Simulation summary

According to r²SCAN, the Al_Sc-V_O associate in bixbyite Sc2O3 (charge 0, on the Sc site with 6 O at 2.12 Å, atom: Sc with 5 O at 2.07 to 2.15 Å, 2.1 Å from the defect) (remark: the vacancy's electrons may be shared out unevenly) has a ground-state Bader charge of Sc of 1.56 e and a change in Sc Bader charge relative to the perfect crystal of -0.51 e. According to ωB97X-D3(BJ), the homogeneous gas-phase silylation step MoO2Br2 + Si2Cl6 → MoO2(SiCl3)Br + SiBrCl3 (remark: a species has a lower, rearranged form) has a length of the newly formed Mo–Si bond in the first product of 2.53 Å, a Mayer bond order of the new Mo-Si bond in the first product of 0.89 and a charge on Mo in the first product from Hirshfeld population analysis of 0.74 e.